- wurtzite MgTe (P63mc): HSE06 calculated direct band gap 3.36 eV [lab value: band gap = 3.49 eV (β, wurtzite, direct)]
- Cd4Te3Se (Pmn21, No. 31): r2SCAN formation enthalpy -0.61 eV per atom
- Ta2Ga3As (Amm2), (113) surface: r2SCAN surface energy 1.36 J m-2
- Zn2Be4SeS5 (P1, No. 1): r2SCAN+rVV10 calculated band-gap energy 3.31 eV
- Fe2GaB (P-6m2, No. 187): r2SCAN formation enthalpy 0.04 eV per atom
- La3Ta2N6 (I4/mmm, No. 139): r2SCAN shear modulus of elasticity 91 GPa, modulus of elasticity 232 GPa
- Ba3HfNb4O15 (P4bm, No. 100): r2SCAN crystallographic density D_x 6.14 g/cm³, energy above the convex hull of competing phases 25 meV atom⁻¹, cohesive energy (E_coh) 6.73 eV per atom
- LaSc4As5 (I4/m, No. 87): r2SCAN formation enthalpy -1.56 eV per atom
- RbF (P63/mmc, No. 194): DD-RSH-CAM with spin-orbit coupling calculated energy by which the lowest direct gap exceeds the band gap with the DD-RSH-CAM functional 0.13 eV
- NaLiSc2Hf4S12 (Cm, No. 8): r2SCAN V/N 23.1 Å³ per atom
- Pt2Mo-type VNi2 (Immm, No. 71), start: r²SCAN: G0W0@r2SCAN Fermi-level renormalisation factor Z from single-shot GW on r²SCAN 0.63, G0W0 band narrowing at the Fermi level (r2SCAN starting point) 21 %, G0W0 occupied bandwidth (r2SCAN starting point) 9.32 eV
- AlGeTe (P3m1, No. 156): HSE06 calculated band-gap energy 0.54 eV